{"formula": "Hf2Sn2S5O3", "sg": "Cm", "xc": "SevenNet-l3i5 (machine-learned potential)", "remark": "doubtful: the cell and its end members may not have kept one structure", "ΔE_mix vs. P-421m HfSnO4 and P-421m HfSnS4 [meV per atom]": 94.33}
{"formula": "HfSnSO3", "sg": "Cm", "xc": "SevenNet-l3i5 (machine-learned potential)", "remark": "doubtful: the cell and its end members may not have kept one structure", "ΔE_mix vs. P-421m HfSnO4 and P-421m HfSnS4 [meV per atom]": 115.1}